DFT results

one Rh atom on free-standing monolayer GaSe with one Se vacancy in the upper face was studied in HSE06+rVV10 on r²SCAN+rVV10 geometries (remark: the same calculation in r2SCAN+rVV10 missed its lab check), where its E_ads at the most favorable site, referenced to the isolated atom, positive for binding equals 6.40 eV, its transition-state energy for penetration relative to the free atom equals -2.52 eV, its energy change from an adatom on the pristine sheet to the most stable site equals -3.99 eV and its energy relative to an adatom on the pristine sheet at the transition state for passing through equals -0.11 eV.
Within r²SCAN+rVV10, a free-standing (0001) film of 6 cation layers cut from α (corundum, R-3c) Ga2O3 (indexed on a 5.0 × 5.0 × 13.4 Å cell, with 1 HF taken up on each face per 22 Å² cell) (remark: not checked against measurements; sensitive to the arrangement of H; the k-mesh can miss a band edge) is found to have a depth of the bulk conduction band minimum below the mean vacuum level of the two faces of 6.25 eV.
Within rev-vdW-DF2//r²SCAN+rVV10, the reaction N-MoCl4* + N2H4 → N-MoCl3(NHNH2)* + HCl (co-reactant's ligand exchange; following N-H* + MoCl5 → N-MoCl4* + HCl; the grafted Mo is bonded to one N of the surface; one surface proton has also moved) on β-Si3N4(0001) with 6.0 NH2 and 6.0 NH per nm² (1.50 nm² cell) (remark: not checked against measurements) is found to have an adsorption energy prior to reaction, negative for binding of -0.93 eV, an energy of the separated products relative to the separated reactants of 0.52 eV, an energy change from the separated reactants to the separated products, at the energetically preferred site found of 0.36 eV, a reaction energy to the adsorbed product state, referenced to the separated reactants, before desorption of 0.17 eV and a desorption energy of the gas-phase product of 0.35 eV.
Within r²SCAN-D4//ωB97X-D3(BJ), the gas-phase ion-pair formation e⁻ + Si(GeH3)F3 → SiF3⁻ + GeH3⁺ + e⁻ (remark: not checked against measurements) is found to have a thermochemical threshold at 0 K of 9.19 eV.
the reaction W(CH3NCH2)(N(CH3)2)* → W(N(CH3)2)* + CH3NCH2* on W(110) was studied in harmonic transition-state theory on r²SCAN+rVV10//rev-vdW-DF2 (remark: the same calculation in rev-vdW-DF2 missed its lab check on barriers), where its log10 of the forward rate coefficient in s⁻¹ at 200 °C equals -0.4, its log10 of the forward rate coefficient in s⁻¹ at 300 °C equals 2.0, its log10 of the forward rate coefficient in s⁻¹ at 400 °C equals 3.7 and its common logarithm of the rate constant of the back reaction in s⁻¹ per site, at 300 °C and unit coverages equals 7.2.
Within r2SCAN, a V_O in an m-HfO2(010) stack with Mo(110) electrodes on both sides and 5.6 excess O/nm² (interface #1, 7.3 Å from the electrode's outermost atomic layer, in the monoclinic phase of HfO2, CN = 3 (Hf), 9.4×10¹³/cm²) (remark: one site in one model; another charge is nearly as low) is found to have a charge state adopted at the electrode's Fermi energy of 1 e, a ΔN_Bader of the electrode due to the defect (positive for electrons gained) of 0.38 and a shortest cross-vacancy Hf-Hf distance of 3.43 angstrom.
Within RPBE//rev-vdW-DF2, an adlayer of tmm on Al-terminated RuAl(100) (1.07 nm² cell, tmm: trimethylenemethane) (remark: not checked against measurements; a forced packing, past saturation) is found to have an integral formation energy per adsorbate at 4.7 nm⁻², CH4(g)/H2(g) references of 5.25 eV and an integral formation energy per adsorbate at 5.6 nm⁻², CH4(g)/H2(g) references of 6.06 eV.
Within r2SCAN, an O atom (bonded to 1 In and 2 Ga; 2.89 Å from the defect) at interstitial H (charge -1; as H on metal; nearest metals Ga at 1.5 Å, Ga at 2.6 Å, Ga at 2.9 Å, In at 2.9 Å and In at 3.3 Å) in amorphous In-Ga oxide (In:Ga = 2:1) (remark: such values missed their lab check; a learned potential made the glass; usually not the lowest form at this charge; includes a lasting rearrangement of the glass) is found to have a ¹⁷O quadrupole coupling C_Q (eQV_zz/h) of 6.01 MHz and a quadrupolar asymmetry parameter ηQ of 0.28.
Within transition-state theory on rev-vdW-DF2//r²SCAN+rVV10, the reaction Ru(acac)2(CO)2 → Ru(acac)2(CO)* + CO (Ru(acac)2(CO)2 = bis(acetylacetonato)dicarbonylruthenium) at a full inhibitor layer of acetic acid (bound by AcOH + OH* → C2H3O2* + H2O; 3.4 per nm²), less one molecule per cell, on a-SiO2 (4.1 OH/nm²) (at a gas pressure of 10 Pa, in a 1.45 nm² simulation cell) (remark: not checked against measurements; one patch of a glass that a learned potential made; the slab has a lower form; with estimated vibrations) is found to have a log10(net TOF / s⁻¹) at 150 °C, without competing reactions of -20.3, a log10(net TOF / s⁻¹) at 250 °C, without competing reactions of -17.2 and a log10(net TOF / s⁻¹) at 350 °C, without competing reactions of -15.0.
Interstitial Ar in monoclinic ZrO2 (P21/c) was studied in DD-RSH-CAM, where its Ar–O nearest-neighbour bond length for charge +2 equals 2.49 angstrom, its Ar–O nearest-neighbour bond length for charge 0 equals 2.36 angstrom and its Ar–O nearest-neighbour bond length for charge -1 equals 2.39 angstrom.
bilayer WSi2N4 in the parallel AbBcBbA BcCaCcB configuration (sites labeled bottom to top, uppercase for anions, carriers induced equally by top and bottom gates, Fermi-Dirac occupations at 300 K, frozen geometry, potential in the vacuum above minus that below, each extrapolated to midway between the highest and lowest atoms) was studied in rev-vdW-DF2 (remark: the same calculation in r2SCAN+rVV10 missed its lab check), where its potential jump when doped with 3×10¹³ h⁺/cm² equals 14.0 mV, its potential jump when doped with 1×10¹³ h⁺/cm² equals 42.4 mV, its potential jump when doped with 0.3×10¹³ h⁺/cm² equals 93.6 mV, its potential step ΔV at zero doping equals 139.1 mV, its ΔV at ne = 0.3×10¹³ cm⁻² equals 84.3 mV and its ΔV at ne = 1×10¹³ cm⁻² equals 40.1 mV.
Within ωB97M-V//PBE0-D3(BJ), the gas-phase reaction [InH2Br]2 → 2 InH2Br (remark: not checked against measurements) is found to have a 298 K dissociation enthalpy of 120.1 kJ/mol, a ΔrG (298 K, 1 bar) of 73 kJ/mol, a ΔrG (500 K, 1 bar) of 40 kJ/mol and a ΔrG (700 K, 1 bar) of 8 kJ/mol.
Cl at an interstitial site (Cl_i) in anatase titania was studied in r²SCAN with HSE06 band edges (remark: a lower state may be missing; a further charge may be stable), where its maximum stable charge state equals 3 e and its lowest stable defect charge state equals -1 e.
Within RPBE//rev-vdW-DF2, AlH2(N(CH3)2) adsorbed on Al-terminated θ-CuAl2(001) (remark: the same calculation in rev-vdW-DF2 missed its lab check; some starts fell apart, so it may be short-lived) is found to have a binding energy to the surface (negative if bound) of -1.42 eV and a formation energy (reference phases: Al(s), CH4(g), NH3(g), H2(g)) of 1.34 eV.
Si:Ge (Fd-3m, 3.12 at.% substitutional, N_Ge = 1.5×10²¹ cm⁻³) (without spin-orbit coupling, periodic arrangement of neutral dopant atoms, undoped bulk r2SCAN cell dimensions) was studied in HSE06 on r²SCAN geometries (remark: not checked against measurements), where its number of free charge carriers in the host bands per impurity atom equals 0.00, its theoretical undoped host band gap equals 1.142 eV and its theoretical Eg between filled and empty bands (doped supercell, sampled k-points) equals 1.130 eV.
interstitial H in amorphous In-Ga-Zn oxide (In:Ga:Zn = 3:1:1) (168-atom sample no. 6) was studied in DD-PBE0 + transition-state theory with r²SCAN prefactors (remark: a learned potential made the glass; the activation energy is too high, to judge by measurements), where its activation energy for defect diffusion (charge +1, 100–400 °C) equals 1.42 eV and its common logarithm of the pre-exponential diffusion constant D₀ in cm² s⁻¹, charge state +1, 100 to 400 °C equals -1.9.